Simulation summary

compound, symmetry, method, bulk modulus [GPa]
MoPt4, R-3m, EAM (force field), 241